Calculated properties

YLuS<sub>3</sub> in R32, #155
functional: r²SCAN
atomic volume: 25 A^3/atom

ordered MoSe<sub>0.5</sub>Te<sub>1.5</sub> in Pmm2, #25
functional: GLLB-SC
remark: doubtful
m<sub>h</sub>* (harmonic average over directions): 0.832 mₑ

TiMo<sub>3</sub>N<sub>2</sub> (010) in Imm2, #44, 6.3 Å slab
functional: PET-MAD-S 1.6 (machine-learned potential)
surface energy: 2.1 J/m^2

β-Si3N4 in P63/m, S substituting for N (site 1 of 2), 1 in 24
functional: r2SCAN+rVV10
remark: doubtful: it includes the strain energy of another functional's geometry
substitution energy E<sub>sub</sub>: 6.0 eV